DFT results

[DFT-r2SCAN] orthorhombic CoSn2 (Cmce): computed band gap with SOC = 0.00 eV
[DFT-r2SCAN] tetragonal Sc3Au2In (P4/mmm): Vzz at the In nucleus = -4.37 ×10²¹ V/m², asymmetry parameter of the electric field gradient at In = 0.00, absolute value of the nuclear quadrupole coupling constant of indium = 81.6 MHz, highest In NQR frequency = 13.6 MHz